When a substitutional Ir impurity at the Si site in alpha-silicon nitride (space group P31c) (Wyckoff position 6c, coordinated by 4 N at an average distance of 1.74 Å) is calculated with r2SCAN with HSE06 band edges (remark: not converged with the cell's size; spin-orbit coupling matters here, and is left out; less sure for a partly filled d or f shell; a charge may not be stable; the carriers may be the host's own; the host's gap may be too narrow), the charge-state transition level (2+/+) referenced to the VBM is 0.06 eV and the charge-state transition level (2+/+) under the CBM is 6.07 eV.

We ran DD-RSH-CAM on a substitutional Ru impurity at the Zr site in ferroelectric orthorhombic zirconia (remark: less sure for a partly filled d or f shell; a charge may not be stable) and found that its charge-state transition level (2+/+) referenced to the VBM is 1.04 eV and its charge-state transition level (2+/+) under the CBM is 5.43 eV.

When a substitutional K impurity at the Si site in disilicon dinitride oxide (space group Cmc2₁) is calculated with G₀W₀@r2SCAN + r2SCAN relaxation energies (remark: an unsure finite-size correction; the host's gap may be too narrow; the carriers probably lie mostly on the host's atoms; not converged with the cell's size; not checked against measurements), the charge-state transition level (2-/3-) referenced to the VBM is 4.11 eV.

We ran DD-r2SCAN on a C interstitial defect in sapphire (alumina) (M_tot = 1 μ_B at q = +1, M_tot = 0 μ_B at q = 0, metastable state at q = 0) (remark: one charge is never the lowest (negative U)) and found that its charge-state transition level (+/0) referenced to the VBM is 5.42 eV and its donor ionization energy (+/0) is 4.73 eV.

When C on O's site in bixbyite In2O3 (space group Ia-3) is calculated with HSE (remark: a charge may not be stable; the host's gap may be too narrow), the charge-state transition level (4+/3+) referenced to the VBM is 2.36 eV, the charge-state transition level (4+/3+) under the CBM is 0.24 eV, the charge-state transition level (3+/2+) referenced to the VBM is 2.37 eV and the charge-state transition level (3+/2+) under the CBM is 0.23 eV.

When a substitutional Si impurity at the Se site in arsenic triselenide (space group C2/m) (4i site, CN = 3 (As), mean d = 2.64 Å) is calculated with r2SCAN+rVV10 with HSE06 band edges (remark: this method missed its lab check), the charge-state transition level (0/2-) referenced to the VBM is 0.40 eV and the charge-state transition level (0/2-) under the CBM is 0.66 eV.

When a W interstitial defect in 4H-silicon carbide is calculated with r2SCAN with HSE06 band edges (remark: a lower state may be missing; spin-orbit coupling matters here, and is left out; less sure for a partly filled d or f shell; a charge may not be stable; an unsure finite-size correction; the host's gap may be too narrow), the charge-state transition level (4+/3+) referenced to the VBM is 0.23 eV and the charge-state transition level (4+/3+) under the CBM is 2.91 eV.

When interstitial Ni in α-GeSe (space group Pnma) is calculated with G₀W₀@r2SCAN + r2SCAN+rVV10 relaxation energies (remark: a lower state may be missing; less sure for a partly filled d or f shell; not converged with the cell's size; not checked against measurements), the charge-state transition level (+/0) referenced to the VBM is 0.56 eV.

When a substitutional F impurity at the S site in 3R-molybdenum disulfide (space group R3m) (lattice site of multiplicity 3 and Wyckoff letter a, bonded to 3 Mo, bond lengths averaging 2.40 Å) is calculated with G₀W₀@r2SCAN + r2SCAN+rVV10 relaxation energies (remark: not converged with the cell's size; not checked against measurements), the charge-state transition level (+/0) referenced to the VBM is 0.62 eV.

When a substitutional Au impurity at the Ga site in gallium phosphide (spin-polarized, total moment 3 μB at charge state +1 and 2 μB at charge state 0) is calculated with HISS (remark: the spin is unsure; this method missed its lab check), the charge-state transition level (+/0) referenced to the VBM is 0.15 eV and the donor ionization energy (+/0) is 2.39 eV.

When interstitial F in Si2CN4 (space group Aea2) is calculated with HSE (remark: a lower state may be missing; the guest may have taken a host atom's site; the host's gap may be too narrow; this method missed its lab check), the acceptor ionization energy (0/-) is 1.51 eV and the charge-state transition level (0/-) under the CBM is 4.30 eV.

When a substitutional Re impurity at the Ti site in anatase titanium dioxide is calculated with HSE (remark: spin-orbit coupling matters here, and is left out; less sure for a partly filled d or f shell; the host's gap is unsure), the charge-state transition level (3+/2+) referenced to the VBM is 2.36 eV, the charge-state transition level (3+/2+) under the CBM is 1.32 eV, the charge-state transition level (2+/+) referenced to the VBM is 2.78 eV, the charge-state transition level (2+/+) under the CBM is 0.90 eV, the charge-state transition level (+/0) referenced to the VBM is 3.11 eV and the donor ionization energy (+/0) is 0.57 eV.

We ran DD-r2SCAN on a vacancy of Hf next to a vacancy of O in HfSiO4 (space group I41/amd) (in its lowest form at each charge) (remark: not checked against measurements) and found that its charge-state transition level (0/2-) referenced to the VBM is 2.38 eV, its pressure coefficient of ε(0/-2) − E_V is 12 meV/GPa and its pressure coefficient of the energy separation from the (0/-2) level up to the CBM is 12 meV/GPa.

We ran HSE on an adatom of F on free-standing monolayer 1T-ZrS2 (remark: a shallow level, mostly set by the cell's size; depends on the cell's size; one charge is never the lowest in HSE06 (negative U); such values missed their lab check) and found that its acceptor ionization energy (0/-) is 0.24 eV, its charge-state transition level (0/-) under the CBM is 1.81 eV and its position of the 0/-1 defect transition level relative to E_vac is -6.87 eV.

When a substitutional C impurity at the O site in β-gallium oxide (4i site, CN = 3 (Ga), mean d = 1.87 Å) is calculated with HSE (remark: the host's gap may be too narrow), the charge-state transition level (4+/2+) referenced to the VBM is 1.95 eV, the charge-state transition level (4+/2+) under the CBM is 2.28 eV, the charge-state transition level (2+/0) referenced to the VBM is 2.02 eV, the charge-state transition level (2+/0) under the CBM is 2.20 eV, the acceptor ionization energy (0/-) is 3.72 eV and the charge-state transition level (0/-) under the CBM is 0.51 eV.

We ran HISS on a substitutional Na impurity at the Hf site in m-hafnium oxide (M_tot = 1 μ_B at q = 0, M_tot = 0 μ_B at q = -1, metastable state at q = 0) (remark: this method missed its lab check) and found that its acceptor ionization energy (0/-) is 1.65 eV and its charge-state transition level (0/-) under the CBM is 4.92 eV.

We ran HSE on a substitutional Pd impurity at the Mg site in magnesium oxide (most stable geometry for each charge state) (remark: not checked against measurements) and found that its charge-state transition level (+/0) referenced to the VBM is 2.24 eV, its pressure coefficient of ε(+1/0) − E_V is 13 meV/GPa and its pressure coefficient of the energy separation from the (+1/0) level up to the CBM is 52 meV/GPa.

When an Au interstitial defect in zinc oxide is calculated with r2SCAN with HSE06 band edges + a hydrogenic model with r2SCAN's band mass (remark: a lower state may be missing; spin-orbit coupling matters here, and is left out; less sure for a partly filled d or f shell; the host's gap may be too narrow), the charge-state transition level (+/0) referenced to the VBM is 2.51 eV and the donor ionization energy (+/0) is 0.03 eV.

When a substitutional In impurity at the Ta site in B-tantalum pentoxide is calculated with r2SCAN with HSE06 band edges + a polaron self-interaction correction (remark: the host's gap is unsure; the carriers probably lie mostly on the host's atoms), the charge-state transition level (-/2-) referenced to the VBM is 1.26 eV and the charge-state transition level (-/2-) under the CBM is 3.48 eV.

When a Hf interstitial defect in silicon (spin-polarized, total moment 3 μB at charge state +1 and 2 μB at charge state 0) is calculated with DD-r2SCAN (remark: the spin is unsure), the charge-state transition level (+/0) referenced to the VBM is 0.85 eV and the donor ionization energy (+/0) is 0.30 eV. As measured, Si (Fd-3m) has a defect level below the conduction band of 0.4 eV (single crystal, for Hf, donor, interstitial, DLTS).

We ran DD-RSH-CAM on a substitutional Ag impurity at the W site in 2H-tungsten disulfide (space group P6₃/mmc) (remark: less sure for a partly filled d or f shell; a charge may not be stable) and found that its charge-state transition level (+/0) referenced to the VBM is 0.03 eV and its donor ionization energy (+/0) is 1.59 eV.

When Al interstitial in hydrogenated amorphous silicon carbonitride (a-SiCN:H, 39 at.% H) (cell average, taking the minimum-energy configuration from each cell) is calculated with DD-PBE0 on r2SCAN geometries (remark: not checked against measurements; the glass is a bond-switching model; charge or spin leaves the guest in some cells), the charge-state transition level (+/0) referenced to the VBM is 3.63 eV.

When a B interstitial defect in tellurium-I is calculated with DD-RSH-CAM (remark: an unsure finite-size correction; a lower state may be missing; spin-orbit coupling matters here, and is left out; a charge may not be stable; this method missed its lab check), the charge-state transition level (+/0) referenced to the VBM is 0.19 eV, the donor ionization energy (+/0) is 0.25 eV, the acceptor ionization energy (0/-) is 0.34 eV and the charge-state transition level (0/-) under the CBM is 0.11 eV.

When La on W's site in 2H-WSe2 (space group P63/mmc) is calculated with DD-RSH-CAM (remark: not converged with the cell's size; less sure for a partly filled d or f shell; a charge may not be stable; this method missed its lab check), the charge-state transition level (2-/3-) referenced to the VBM is 1.34 eV and the charge-state transition level (2-/3-) under the CBM is 0.17 eV.

We ran r²SCAN on interstitial O in amorphous In-Ga-Zn oxide (In:Ga:Zn = 5:1:6) (at a site where it rests at charge 0 as a peroxide ion, with O bonded to Ga at 1.88 Å, Zn at 1.98 Å, and O bonded to Zn at 1.98 Å, Zn at 2.01 Å) (remark: a learned potential made the glass; not checked against measurements, and a related check on crystals missed; one site in one model; includes a lasting rearrangement of the glass) and found that its charge-state transition level (0/2-) referenced to the VBM is 0.42 eV.

When a substitutional C impurity at the O site in magnesium aluminate spinel is calculated with G₀W₀@r2SCAN + r2SCAN relaxation energies (remark: the host's gap may be too narrow; not converged with the cell's size; not checked against measurements), the charge-state transition level (-/2-) referenced to the VBM is 6.23 eV.

When a Ge-site vacancy in zinc-blende SiGe (space group F4̄3m) (ordered alloy, total magnetic moment 1 μB for q = -1 and 2 μB for q = -2) is calculated with HSE (remark: the same atoms are lower as another defect; the spin is unsure), the charge-state transition level (-/2-) referenced to the VBM is 0.83 eV and the charge-state transition level (-/2-) under the CBM is 0.27 eV.

When a C interstitial defect in alpha-quartz silica (space group P3₂21) is calculated with DD-RSH-CAM (remark: a lower state may be missing; the carriers may be the host's own; a charge may not be stable; the host's gap may be too wide; this method missed its lab check), the charge-state transition level (4+/2+) referenced to the VBM is 2.61 eV and the charge-state transition level (4+/2+) under the CBM is 8.32 eV.

We ran r²SCAN on a Ga-site vacancy in gallium nitride (spin-polarized, total moment 2 μB at charge state -1 and 1 μB at charge state -2) (remark: this method missed its lab check) and found that its charge-state transition level (-/2-) referenced to the VBM is 1.36 eV and its charge-state transition level (-/2-) under the CBM is 1.00 eV.

When the Se interstitial embedded within the layer of free-standing monolayer GaSe is calculated with r2SCAN+rVV10 (remark: such values missed their lab check), the acceptor ionization energy (0/-) is 2.64 eV, the charge-state transition level (0/-) under the CBM is -0.05 eV, the position of the 0/-1 defect transition level relative to E_vac is -3.44 eV, the charge-state transition level (-/2-) referenced to the VBM is 2.81 eV, the charge-state transition level (-/2-) under the CBM is -0.22 eV and the position of the -1/-2 defect transition level relative to E_vac is -3.27 eV.

When a substitutional Co impurity at the B site in boron nitride (space group F4̄3m) (most stable geometry for each charge state) is calculated with DD-r2SCAN (remark: the spin is unsure; not checked against measurements), the charge-state transition level (+/0) referenced to the VBM is 1.28 eV, the pressure coefficient of ε(+1/0) − E_V is 6 meV/GPa and the pressure coefficient of the energy separation from the (+1/0) level up to the CBM is -2 meV/GPa.

We ran G₀W₀@r2SCAN + r2SCAN relaxation energies on a Cl interstitial defect in rutile magnesium fluoride (remark: a lower state may be missing; the host's gap may be too narrow; not converged with the cell's size; not checked against measurements) and found that its charge-state transition level (+/-) referenced to the VBM is 4.73 eV.